Relaxed structures from a DFT study of these cases:
- a Si dangling bond (backed by three N) with added NH2 near the interface of Si3N4 on the polar faces of GaN
- a Si dangling bond (backed by three N) near the interface of Si3N4 on the polar faces of GaN

They can include metastable forms and reference structures, such as a clean host or a free molecule. Learned potentials proposed many of the starting structures, and made any amorphous part.

A periodic cell (Ga75H22N147Si50), relaxed in r2SCAN:
294
Lattice="11.4786 0 0 -0.4415 11.4701 0 -0.2932 -0.2245 23.9293" pbc="T T T"
H 7.263 10.25 0.025
N 10.161 1.229 0.44
N 0.037 6.625 0.541
N 9.18 4.403 0.684
N 1.684 0.425 0.839
N 6.994 1.95 0.796
N 3.837 2.703 0.837
N 0.764 3.565 0.832
N 6.128 4.943 0.794
N 2.168 8.854 0.837
N 10.538 9.629 0.783
N 4.302 11.085 0.776
N 3.076 5.779 0.861
N 8.3 7.348 0.937
N 5.265 8.093 0.995
N 7.424 10.389 1.012
Ga 8.736 2.493 1.25
Ga 10.133 7.833 1.347
Ga 9.234 10.968 1.316
Ga 6.533 0.256 1.441
Ga 0.405 1.676 1.355
Ga 5.691 3.147 1.423
Ga 10.95 4.87 1.416
Ga 4.768 6.26 1.45
Ga 1.792 7.024 1.366
Ga 0.839 10.177 1.388
Ga 3.372 0.893 1.454
Ga 2.59 4.086 1.459
Ga 7.84 5.551 1.468
Ga 3.914 9.343 1.512
Ga 7.006 8.61 1.596
N 0.356 1.737 3.333
N 8.796 2.499 3.268
N 10.967 4.827 3.336
N 10.107 7.841 3.31
N 9.221 10.934 3.297
N 6.534 0.187 3.398
N 3.473 0.942 3.404
N 5.653 3.247 3.379
N 2.571 3.998 3.403
N 7.874 5.543 3.388
N 4.814 6.303 3.414
N 1.695 7.084 3.352
N 3.904 9.364 3.431
N 0.813 10.118 3.362
N 7.011 8.609 3.495
Ga 1.681 0.445 3.986
Ga 10.093 1.233 3.989
Ga 7.014 1.985 3.961
Ga 3.898 2.728 4.03
Ga 0.804 3.505 3.994
Ga 9.211 4.261 3.982
Ga 6.104 5.016 4.031
Ga 3.022 5.799 3.992
Ga -0.051 6.597 4.014
Ga 8.357 7.326 4.027
Ga 2.119 8.857 4.026
Ga 10.529 9.642 3.975
Ga 7.459 10.426 4.015
Ga 5.228 8.079 4.065
Ga 4.344 11.155 4.061
N 7.008 1.981 5.932
N 9.216 4.269 5.934
N 10.527 9.643 5.935
N 1.686 0.453 5.959
N 10.093 1.219 5.954
N 3.899 2.738 5.979
N 0.809 3.506 5.95
N 6.116 5.025 5.97
N 3.019 5.799 5.954
N -0.067 6.578 5.961
N 8.345 7.337 5.966
N 5.225 8.091 5.999
N 2.127 8.871 5.974
N 7.455 10.413 5.965
N 4.343 11.158 6.004
Ga 6.559 0.205 6.603
Ga 3.444 0.961 6.622
Ga 0.379 1.728 6.621
Ga 8.763 2.487 6.585
Ga 5.672 3.236 6.593
Ga 2.574 4.018 6.601
Ga 10.98 4.784 6.589
Ga 7.885 5.546 6.567
Ga 4.783 6.294 6.6
Ga 1.71 7.081 6.595
Ga 10.104 7.873 6.603
Ga 7.004 8.62 6.577
Ga 3.893 9.367 6.612
Ga 0.807 10.147 6.62
Ga 9.217 10.908 6.611
N 8.758 2.493 8.538
N 5.666 3.232 8.544
N 10.992 4.787 8.541
N 7.88 5.561 8.503
N 4.787 6.284 8.547
N 1.716 7.085 8.536
N 6.997 8.624 8.52
N 6.546 0.191 8.563
N 3.443 0.964 8.576
N 0.388 1.725 8.595
N 2.575 4.014 8.559
N 10.11 7.902 8.551
N 3.89 9.354 8.551
N 0.815 10.147 8.592
N 9.215 10.906 8.57
Ga 9.205 4.297 9.127
Ga -0.055 6.597 9.137
Ga 8.334 7.351 9.119
Ga 5.233 8.079 9.137
Ga 10.086 1.224 9.194
Ga 6.993 1.976 9.187
Ga 3.896 2.747 9.215
Ga 0.831 3.51 9.24
Ga 6.128 5.013 9.155
Ga 3.012 5.797 9.196
Ga 2.132 8.856 9.22
Ga 7.444 10.394 9.186
Ga 4.316 11.138 9.174
Ga 1.706 0.44 9.283
Ga 10.545 9.677 9.283
N 8.344 7.374 11.033
N 10.062 1.24 11.133
N 9.197 4.338 11.05
N 6.141 4.982 11.105
N 3.003 5.799 11.14
N -0.061 6.631 11.056
N 5.245 8.044 11.073
N 4.275 11.092 11.109
N 6.993 1.958 11.155
N 3.895 2.754 11.169
N 0.825 3.524 11.237
N 2.144 8.83 11.177
N 7.429 10.392 11.153
N 1.717 0.427 11.266
N 10.553 9.741 11.315
Ga 6.475 0.152 11.708
Ga 8.773 2.562 11.695
Ga 10.959 4.865 11.651
Ga 7.87 5.62 11.711
Ga 4.795 6.249 11.698
Ga 10.091 7.895 11.727
Ga 6.998 8.585 11.697
Ga 3.931 9.28 11.745
Ga 5.667 3.215 11.77
Ga 1.674 7.048 11.811
Ga 3.49 0.962 11.86
Ga 0.349 1.709 11.852
Ga 2.601 4.049 11.916
Ga 9.126 10.998 11.865
Ga 0.927 10.102 12.006
H 3.776 1.122 13.443
H 0.202 1.514 13.388
N 6.098 -0.013 13.538
N 8.946 2.948 13.547
N 10.791 5.197 13.583
N 8.079 5.772 13.628
N 5.008 6.097 13.594
N 9.996 7.817 13.624
N 6.982 8.277 13.587
N 1.399 7.123 13.733
N 4.057 8.677 13.735
N 2.947 4.266 13.789
N 9.022 -0.011 13.927
N 5.575 3.13 13.856
H -0.018 4.532 14.001
N 1.564 9.812 13.951
H 6.546 3.378 14.082
Si 9.148 4.569 14.077
Si 8.4 7.415 14.141
H 4.263 9.614 14.117
Si 5.494 7.604 14.185
Si 4.553 4.641 14.344
Si -0.22 6.833 14.26
H 0.434 2.648 14.443
Si 2.381 8.333 14.47
H 9.319 10.961 14.477
Si 5.586 1.32 14.56
Si 6.955 11.171 14.607
Si 8.829 1.709 14.705
N 0.543 3.387 15.144
Si 0.889 10.591 15.245
N 7.247 1.369 15.267
Si 2.167 3.892 15.253
N 1.514 0.798 15.496
N 9.198 4.323 15.745
N 10.665 10.636 15.673
N 3.361 2.727 15.838
N 8.469 7.854 15.848
N 4.65 0.449 15.895
N 10.088 1.828 15.907
N 5.694 7.642 15.896
N 6.585 10.17 15.915
N -0.391 6.784 16.01
N 4.705 4.82 16.074
Si 10.607 3.451 16.169
N 2.799 8.038 16.157
Si -0.108 0.798 16.275
Si 3.015 1.166 16.271
H 9.041 5.113 16.356
N 1.942 5.247 16.375
Si 7.039 8.586 16.425
Si 9.803 7.58 16.893
Si 4.37 7.922 16.881
N 1.287 10.023 16.888
Si 5.269 10.859 16.908
Si 4.531 3.332 16.972
H 6.417 2.056 17.058
Si 0.497 5.744 17.143
Si 3.436 5.381 17.176
Si -0.364 10.192 17.294
N 4.248 9.569 17.517
N 11.07 4.202 17.608
Si 2.509 9.161 17.592
N 5.69 2.355 17.714
H 6.809 6.047 17.838
N 2.589 1.34 17.92
N 10.305 8.908 17.937
N -0.145 0.311 17.998
N 9.395 6.43 18.086
N 4.051 6.686 18.07
N 7.103 8.773 18.134
N 6.854 0.118 18.162
N 3.479 3.994 18.181
H 2.047 0.598 18.335
N 0.608 6.734 18.582
H 8.739 2.131 18.653
Si 7.926 5.985 18.796
Si 2.668 2.72 18.927
Si 7.379 10.365 18.869
Si 10.06 3.879 19.048
Si 5.914 1.27 19.145
N 9.642 2.199 19.116
N 8.354 4.422 19.34
N 2.105 8.841 19.326
Si 10.365 0.681 19.415
Si 10.569 6.503 19.367
N 8.983 10.668 19.498
Si 10.113 9.29 19.64
Si 6.512 8.134 19.682
Si 4.279 6.252 19.773
N 4.976 -0.074 19.939
Si 1.609 7.259 19.933
N 1.298 3.016 19.96
N 3.816 2.289 20.108
N 5.427 4.868 20.102
N 10.928 4.968 20.072
N 7.494 6.867 20.246
N 4.9 7.922 20.211
N 2.575 5.854 20.268
N 9.904 7.763 20.313
N 6.645 9.754 20.304
N 6.408 2.459 20.373
Si 7.104 4.034 20.429
N 2.142 0.309 20.502
Si 1.123 4.641 20.607
N -0.026 9.88 20.595
Si 1.719 10.053 20.576
Si 4.897 3.355 20.749
Si 3.775 0.731 20.788
Si 4.784 9.736 20.784
N 10.988 0.931 21.132
Si 1.13 1.587 21.052
H -0.385 10.693 21.113
Si 8.702 7.375 21.469
H 0.173 8.225 21.519
N 0.71 7.358 21.557
N 3.14 9.857 21.664
H 5.772 6.801 21.871
Si 7.259 10.094 21.909
N 8.361 0.284 22.142
N 7.341 4.334 22.176
N 0.777 4.822 22.317
N 8.211 8.751 22.313
N 4.518 3.61 22.411
N 9.547 6.025 22.361
N 5.53 10.137 22.389
H 7.56 0.821 22.496
N 4.072 0.918 22.466
Si 9.8 1.256 22.497
N 1.672 2.29 22.535
N 10.111 3.033 22.516
H 4.303 6.416 22.499
Si -0.16 6.231 22.648
N 5.307 6.319 22.624
Si 8.958 4.399 22.838
Si 3.428 2.385 23.045
Si 0.378 3.345 23.04
Si 5.768 4.702 22.976
Si 4.051 10.808 22.954
H 1.938 8.635 23.745
H 10.174 9.391 23.691
H 7.932 7.277 23.857
H 5.059 7.801 23.906

A periodic cell (Ga75H22N147Si50), relaxed in r2SCAN:
294
Lattice="11.4786 0 0 -0.4415 11.4701 0 -0.2932 -0.2245 23.9293" pbc="T T T"
H 7.402 10.341 0.014
N 10.158 1.238 0.443
N 0.021 6.634 0.533
N 9.157 4.415 0.676
N 6.096 5.03 0.684
N 1.685 0.439 0.839
N 6.981 1.983 0.768
N 3.828 2.72 0.823
N 0.749 3.574 0.834
N 3.063 5.803 0.83
N 5.275 8.129 0.826
N 2.161 8.868 0.839
N 10.541 9.649 0.794
N 4.283 11.094 0.775
N 8.301 7.378 0.925
N 7.437 10.426 1.015
Ga 8.725 2.511 1.249
Ga 6.528 0.284 1.427
Ga 0.404 1.687 1.363
Ga 5.684 3.207 1.375
Ga 2.586 4.117 1.449
Ga 10.933 4.886 1.411
Ga 7.812 5.587 1.427
Ga 4.757 6.382 1.381
Ga 1.777 7.041 1.359
Ga 10.125 7.853 1.35
Ga 0.849 10.188 1.399
Ga 9.245 10.983 1.354
Ga 3.365 0.908 1.473
Ga 6.935 8.618 1.538
Ga 3.956 9.293 1.479
N 0.354 1.753 3.336
N 8.79 2.514 3.259
N 5.651 3.279 3.338
N 10.957 4.843 3.33
N 1.687 7.098 3.344
N 10.106 7.858 3.31
N 9.226 10.954 3.317
N 6.529 0.209 3.381
N 3.47 0.964 3.409
N 2.566 4.02 3.39
N 7.861 5.562 3.353
N 4.804 6.328 3.377
N 3.897 9.384 3.418
N 0.811 10.137 3.368
N 7.009 8.633 3.464
Ga 7.002 2.008 3.945
Ga 1.678 0.461 3.995
Ga 10.089 1.254 3.997
Ga 3.899 2.755 4.015
Ga 0.8 3.525 3.989
Ga 9.196 4.284 3.967
Ga 6.09 5.049 4.005
Ga 3.025 5.822 3.977
Ga -0.055 6.612 4.012
Ga 8.343 7.35 4.003
Ga 5.228 8.1 4.035
Ga 2.123 8.873 4.019
Ga 10.531 9.654 3.984
Ga 7.452 10.437 4.002
Ga 4.341 11.164 4.05
N 7.002 1.998 5.918
N 0.808 3.521 5.946
N 9.21 4.285 5.921
N 3.018 5.815 5.944
N 8.342 7.351 5.95
N 10.527 9.655 5.941
N 1.685 0.467 5.964
N 10.091 1.237 5.957
N 3.9 2.756 5.967
N 6.112 5.042 5.951
N -0.069 6.591 5.959
N 5.225 8.105 5.982
N 2.125 8.883 5.971
N 7.451 10.428 5.957
N 4.341 11.172 5.996
Ga 6.557 0.22 6.595
Ga 3.446 0.977 6.617
Ga 0.378 1.744 6.623
Ga 8.757 2.504 6.579
Ga 5.67 3.256 6.585
Ga 2.575 4.035 6.595
Ga 10.975 4.797 6.584
Ga 7.88 5.563 6.557
Ga 4.782 6.312 6.59
Ga 1.71 7.094 6.592
Ga 10.099 7.884 6.599
Ga 7 8.633 6.566
Ga 3.894 9.378 6.604
Ga 0.808 10.158 6.623
Ga 9.212 10.921 6.608
N 8.756 2.504 8.533
N 5.665 3.245 8.539
N 10.991 4.796 8.538
N 7.878 5.572 8.496
N 4.787 6.296 8.542
N 1.717 7.094 8.536
N 6.996 8.633 8.515
N 3.892 9.363 8.548
N 6.547 0.202 8.558
N 3.445 0.975 8.575
N 0.389 1.735 8.597
N 2.577 4.026 8.556
N 10.108 7.909 8.55
N 0.817 10.155 8.595
N 9.214 10.915 8.569
Ga 9.204 4.307 9.123
Ga -0.054 6.606 9.137
Ga 8.332 7.361 9.119
Ga 5.234 8.089 9.138
Ga 10.085 1.235 9.191
Ga 6.991 1.986 9.185
Ga 3.897 2.759 9.215
Ga 0.834 3.522 9.24
Ga 6.127 5.025 9.154
Ga 3.015 5.807 9.199
Ga 2.136 8.864 9.222
Ga 7.442 10.401 9.183
Ga 4.317 11.147 9.172
Ga 1.707 0.45 9.284
Ga 10.545 9.685 9.282
N 9.199 4.342 11.049
N 8.345 7.38 11.037
N 10.065 1.246 11.132
N 6.142 4.989 11.107
N 3.009 5.804 11.147
N -0.057 6.637 11.059
N 5.247 8.049 11.079
N 4.277 11.096 11.11
N 6.992 1.965 11.154
N 3.897 2.762 11.173
N 0.831 3.531 11.239
N 2.149 8.833 11.181
N 7.43 10.394 11.154
N 1.72 0.431 11.271
N 10.556 9.744 11.319
Ga 10.962 4.869 11.65
Ga 6.478 0.157 11.708
Ga 8.774 2.566 11.693
Ga 7.873 5.624 11.713
Ga 4.8 6.254 11.712
Ga 10.093 7.899 11.732
Ga 6.998 8.588 11.708
Ga 5.669 3.223 11.777
Ga 1.678 7.052 11.819
Ga 3.934 9.284 11.755
Ga 3.494 0.969 11.86
Ga 0.351 1.716 11.852
Ga 2.606 4.057 11.931
Ga 9.128 11.002 11.861
Ga 0.933 10.103 12.009
H 3.787 1.125 13.444
H 0.2 1.53 13.389
N 6.104 -0.016 13.539
N 8.946 2.944 13.547
N 10.797 5.191 13.584
N 8.085 5.769 13.631
N 5.018 6.097 13.61
N 10.001 7.812 13.632
N 6.985 8.275 13.602
N 1.408 7.111 13.746
N 2.955 4.276 13.808
N 4.063 8.67 13.755
N 9.025 -0.015 13.928
N 5.581 3.132 13.867
H -0.009 4.528 13.999
N 1.576 9.794 13.964
H 6.554 3.377 14.09
Si 9.153 4.564 14.079
Si 8.404 7.41 14.148
H 4.261 9.609 14.136
Si 5.497 7.603 14.211
Si -0.214 6.826 14.264
Si 4.56 4.647 14.369
H 0.463 2.66 14.451
Si 2.393 8.314 14.495
H 9.322 10.955 14.474
Si 5.59 1.317 14.562
Si 6.959 11.164 14.611
Si 8.832 1.705 14.704
N 0.562 3.393 15.159
Si 0.895 10.575 15.249
N 7.253 1.361 15.272
Si 2.186 3.905 15.28
N 1.516 0.784 15.491
N 9.209 4.315 15.746
N 10.668 10.623 15.674
N 3.373 2.719 15.842
N 4.65 0.434 15.89
N 10.098 1.822 15.902
N 5.694 7.633 15.926
N 8.472 7.843 15.858
N 6.588 10.16 15.919
N -0.383 6.77 16.016
N 4.71 4.822 16.105
Si 10.619 3.445 16.169
N 2.814 8.01 16.19
Si -0.105 0.786 16.268
Si 3.018 1.156 16.261
H 9.051 5.104 16.359
N 1.973 5.241 16.423
Si 7.041 8.576 16.435
Si 9.807 7.561 16.896
N 1.286 10.003 16.895
Si 5.26 10.839 16.902
Si 4.539 3.324 16.978
Si 4.384 7.877 16.954
H 6.425 2.039 17.062
Si 0.512 5.734 17.151
Si 3.464 5.384 17.262
Si -0.366 10.177 17.292
N 4.248 9.558 17.539
N 11.078 4.189 17.613
Si 2.515 9.141 17.596
N 5.695 2.338 17.715
H 6.817 6.027 17.822
N 2.573 1.308 17.907
N 10.297 8.898 17.938
N -0.15 0.294 17.999
N 9.4 6.413 18.092
N 7.104 8.773 18.149
N 6.828 0.102 18.166
N 3.49 3.957 18.199
N 4.081 6.672 18.185
H 1.989 0.581 18.291
H 8.748 2.12 18.64
N 0.609 6.729 18.586
Si 7.924 5.967 18.787
Si 2.682 2.681 18.918
Si 7.369 10.367 18.867
Si 10.066 3.868 19.046
Si 5.891 1.256 19.147
N 9.646 2.187 19.114
N 8.366 4.408 19.337
N 2.108 8.827 19.342
Si 10.363 0.669 19.414
Si 10.576 6.482 19.372
N 8.974 10.658 19.513
Si 10.103 9.271 19.635
Si 6.517 8.14 19.694
Si 1.621 7.229 19.93
N 4.983 -0.146 19.992
N 3.896 2.193 20.022
N 1.348 2.992 19.987
Si 4.34 6.225 20.05
N 5.477 4.77 20.059
N 10.946 4.945 20.073
N 7.478 6.853 20.238
N 4.91 7.97 20.241
N 2.559 5.815 20.29
N 9.897 7.744 20.311
N 6.643 9.774 20.32
N 6.456 2.392 20.387
Si 7.109 3.997 20.409
N 2.128 0.283 20.507
Si 1.144 4.627 20.619
N -0.049 9.866 20.602
Si 1.69 10.025 20.58
Si 4.935 3.273 20.716
Si 3.762 0.682 20.777
Si 4.744 9.688 20.75
N 10.977 0.921 21.138
Si 1.12 1.569 21.059
H -0.405 10.683 21.113
Si 8.696 7.336 21.454
H 0.164 8.205 21.515
N 0.706 7.342 21.554
N 3.116 9.828 21.693
Si 7.355 10.087 21.867
N 8.356 0.268 22.162
N 7.301 4.367 22.152
N 4.81 6.145 22.242
N 0.768 4.807 22.325
N 9.536 6.007 22.348
N 8.216 8.723 22.305
N 4.49 3.545 22.355
H 7.557 0.788 22.55
N 4.047 0.904 22.453
Si 9.799 1.258 22.513
N 1.648 2.267 22.546
N 10.083 3.03 22.511
H 5.181 7.043 22.539
N 5.507 10.024 22.456
Si -0.166 6.221 22.648
H 3.894 6.082 22.707
Si 8.925 4.4 22.835
Si 5.686 4.707 22.876
Si 3.394 2.372 23.042
Si 0.357 3.339 23.046
H 5.432 9.161 23.034
Si 3.932 10.811 22.976
H 1.923 8.636 23.747
H 10.189 9.421 23.702
H 7.954 7.309 23.846

A periodic cell (Ga75H22N147Si50, charge +1, net moment 1 μB), relaxed in HSE06:
294
Lattice="11.4786 0 0 -0.4415 11.4701 0 -0.2932 -0.2245 23.9293" pbc="T T T"
H 7.249 10.277 0.022
N 10.157 1.234 0.441
N 0.025 6.628 0.536
N 9.18 4.403 0.68
N 6.991 1.956 0.809
N 3.834 2.709 0.828
N 0.756 3.566 0.827
N 6.135 4.948 0.783
N 2.166 8.866 0.836
N 10.532 9.634 0.787
N 4.301 11.087 0.769
N 1.682 0.434 0.854
N 8.29 7.355 0.931
N 3.052 5.78 1.044
N 5.263 8.116 0.986
N 7.42 10.401 1.008
Ga 8.734 2.492 1.254
Ga 9.227 10.975 1.32
Ga 6.529 0.262 1.448
Ga 0.388 1.669 1.36
Ga 5.694 3.15 1.427
Ga 10.938 4.869 1.417
Ga 4.864 6.291 1.437
Ga 1.698 7.098 1.405
Ga 10.113 7.845 1.353
Ga 0.825 10.192 1.397
Ga 3.374 0.885 1.453
Ga 2.546 3.978 1.495
Ga 7.855 5.553 1.467
Ga 3.91 9.361 1.522
Ga 7.012 8.63 1.594
N 0.351 1.742 3.335
N 8.793 2.502 3.269
N 10.962 4.83 3.334
N 10.102 7.842 3.312
N 9.216 10.937 3.298
N 6.529 0.19 3.401
N 3.47 0.947 3.401
N 5.647 3.252 3.377
N 2.565 4.005 3.406
N 7.868 5.547 3.383
N 4.797 6.304 3.385
N 1.692 7.08 3.351
N 3.897 9.368 3.433
N 0.808 10.118 3.364
N 7.004 8.61 3.489
Ga 1.677 0.449 3.993
Ga 10.086 1.234 3.998
Ga 7.011 1.987 3.967
Ga 3.902 2.723 4.043
Ga 0.785 3.504 4.011
Ga 9.203 4.261 3.99
Ga 6.101 5.016 4.033
Ga 3.019 5.801 4.02
Ga -0.068 6.594 4.027
Ga 8.349 7.33 4.034
Ga 2.116 8.871 4.041
Ga 10.522 9.646 3.985
Ga 7.454 10.43 4.024
Ga 5.223 8.088 4.068
Ga 4.342 11.162 4.071
N 7.003 1.984 5.933
N 9.211 4.271 5.934
N 10.523 9.644 5.939
N 1.683 0.454 5.96
N 10.089 1.221 5.956
N 3.895 2.74 5.981
N 0.805 3.508 5.954
N 6.109 5.03 5.964
N 3.016 5.801 5.958
N -0.069 6.579 5.962
N 8.341 7.338 5.966
N 5.221 8.089 5.994
N 2.123 8.869 5.976
N 7.45 10.413 5.968
N 4.339 11.158 6.006
Ga 6.556 0.207 6.612
Ga 3.44 0.96 6.632
Ga 0.374 1.726 6.63
Ga 8.759 2.488 6.593
Ga 5.67 3.239 6.601
Ga 2.57 4.016 6.616
Ga 10.974 4.785 6.6
Ga 7.881 5.548 6.575
Ga 4.782 6.296 6.615
Ga 1.704 7.083 6.61
Ga 10.099 7.876 6.612
Ga 7.001 8.622 6.586
Ga 3.89 9.368 6.621
Ga 0.801 10.149 6.63
Ga 9.212 10.909 6.62
N 8.755 2.494 8.54
N 5.663 3.233 8.545
N 10.988 4.787 8.545
N 7.876 5.56 8.505
N 1.712 7.084 8.541
N 6.993 8.623 8.524
N 6.545 0.192 8.566
N 3.442 0.963 8.58
N 0.385 1.725 8.596
N 2.573 4.015 8.563
N 4.785 6.284 8.552
N 10.106 7.9 8.555
N 3.889 9.352 8.554
N 0.812 10.145 8.593
N 9.211 10.906 8.575
Ga 9.202 4.296 9.136
Ga -0.059 6.597 9.148
Ga 8.33 7.35 9.128
Ga 5.231 8.079 9.149
Ga 10.083 1.225 9.2
Ga 6.99 1.976 9.195
Ga 3.894 2.746 9.223
Ga 0.829 3.51 9.248
Ga 6.125 5.012 9.166
Ga 3.01 5.796 9.208
Ga 2.13 8.856 9.228
Ga 7.44 10.394 9.196
Ga 4.316 11.137 9.183
Ga 1.702 0.439 9.288
Ga 10.542 9.676 9.292
N 8.342 7.372 11.04
N 10.061 1.24 11.137
N 9.197 4.336 11.056
N 6.14 4.979 11.112
N 3.003 5.799 11.148
N -0.063 6.629 11.063
N 5.244 8.041 11.081
N 4.277 11.087 11.116
N 6.991 1.959 11.158
N 3.894 2.752 11.173
N 0.826 3.525 11.238
N 2.143 8.829 11.181
N 7.427 10.391 11.162
N 1.714 0.423 11.262
N 10.55 9.738 11.319
Ga 6.473 0.154 11.718
Ga 8.772 2.561 11.703
Ga 10.958 4.863 11.659
Ga 7.87 5.617 11.72
Ga 4.796 6.245 11.709
Ga 10.088 7.892 11.736
Ga 6.997 8.582 11.708
Ga 0.35 1.708 11.849
Ga 5.664 3.212 11.777
Ga 1.672 7.048 11.819
Ga 3.929 9.276 11.751
Ga 3.487 0.957 11.865
Ga 2.603 4.048 11.922
Ga 9.125 10.998 11.868
Ga 0.926 10.101 12.008
H 3.739 1.11 13.448
H 0.21 1.515 13.392
N 6.105 0.011 13.552
N 8.947 2.946 13.554
N 10.797 5.192 13.591
N 8.084 5.765 13.634
N 5.014 6.086 13.603
N 9.994 7.808 13.631
N 6.982 8.268 13.596
N 1.396 7.126 13.74
N 4.056 8.669 13.74
N 2.948 4.267 13.798
N 9.025 -0.003 13.939
N 5.575 3.123 13.871
H -0.016 4.528 14.013
N 1.563 9.811 13.956
H 6.544 3.377 14.09
Si 9.156 4.566 14.082
Si 8.4 7.405 14.149
H 4.265 9.602 14.124
Si 5.494 7.595 14.19
Si -0.221 6.829 14.265
Si 4.55 4.634 14.356
H 0.446 2.647 14.466
Si 2.379 8.335 14.475
H 9.32 10.971 14.489
Si 5.608 1.335 14.585
Si 6.96 11.181 14.619
Si 8.84 1.714 14.717
N 0.552 3.389 15.161
N 7.26 1.373 15.289
Si 2.174 3.899 15.265
Si 0.898 10.594 15.251
N 1.524 0.8 15.508
N 9.208 4.32 15.749
N 10.675 10.644 15.678
N 3.367 2.737 15.849
N 4.661 0.466 15.906
N 10.101 1.832 15.916
N 5.696 7.642 15.901
N 8.47 7.848 15.856
N 6.589 10.173 15.922
N -0.391 6.78 16.016
N 4.702 4.823 16.086
Si 10.615 3.455 16.177
N 2.803 8.043 16.164
Si -0.095 0.802 16.279
Si 3.024 1.174 16.277
H 9.046 5.109 16.359
N 1.942 5.249 16.39
Si 7.04 8.587 16.424
Si 9.806 7.578 16.896
Si 4.375 7.93 16.884
N 1.291 10.028 16.892
Si 5.275 10.865 16.911
Si 4.531 3.336 16.984
H 6.41 2.051 17.067
Si 0.492 5.744 17.149
Si 3.437 5.386 17.183
Si -0.36 10.194 17.295
N 4.25 9.574 17.517
N 11.069 4.21 17.62
Si 2.515 9.163 17.588
N 5.688 2.355 17.725
H 6.816 6.051 17.847
N 2.589 1.351 17.924
N 10.312 8.907 17.938
N -0.139 0.31 18.003
N 9.407 6.429 18.096
N 4.052 6.694 18.075
N 7.102 8.775 18.137
N 6.851 0.121 18.169
N 3.489 4.005 18.2
H 2.036 0.613 18.33
N 0.614 6.733 18.591
H 8.756 2.142 18.657
Si 7.937 5.99 18.8
Si 2.674 2.725 18.932
Si 7.379 10.366 18.866
Si 5.912 1.275 19.148
N 9.655 2.207 19.125
Si 10.07 3.887 19.057
N 2.114 8.843 19.325
Si 10.37 0.682 19.414
N 8.365 4.43 19.356
Si 10.576 6.51 19.376
N 8.985 10.67 19.498
Si 10.117 9.295 19.633
Si 6.516 8.134 19.682
Si 4.287 6.261 19.768
N 4.984 -0.071 19.946
Si 1.615 7.264 19.927
N 1.308 3.028 19.971
N 3.817 2.286 20.116
N 5.431 4.877 20.124
N 10.941 4.976 20.09
N 7.498 6.867 20.248
N 4.907 7.924 20.22
N 2.585 5.865 20.285
N 9.907 7.771 20.32
N 6.647 9.755 20.304
N 6.405 2.472 20.377
Si 7.099 4.05 20.428
N 2.143 0.313 20.5
Si 1.138 4.655 20.608
N -0.02 9.883 20.59
Si 1.723 10.057 20.566
Si 4.898 3.354 20.747
Si 3.776 0.724 20.788
Si 4.792 9.742 20.777
Si 1.134 1.593 21.046
N 10.993 0.934 21.137
H -0.377 10.694 21.106
Si 8.698 7.378 21.462
H 0.167 8.223 21.501
N 0.707 7.359 21.553
N 3.147 9.87 21.656
Si 7.264 10.089 21.904
H 5.68 6.891 22.013
N 8.372 0.275 22.149
N 7.335 4.348 22.18
N 0.803 4.833 22.338
H 4.205 6.278 22.34
N 8.193 8.735 22.324
N 4.503 3.612 22.413
N 9.546 6.025 22.362
N 5.535 10.137 22.388
H 7.568 0.816 22.48
N 4.071 0.917 22.468
Si 9.807 1.253 22.494
N 1.669 2.292 22.538
N 10.115 3.037 22.521
Si -0.171 6.233 22.627
N 5.172 6.288 22.644
Si 8.957 4.403 22.835
Si 4.055 10.808 22.943
Si 3.42 2.377 23.031
Si 0.371 3.345 23.029
Si 5.761 4.698 22.957
H 1.927 8.651 23.745
H 10.168 9.396 23.698
H 7.941 7.3 23.852
H 5.027 7.841 23.897
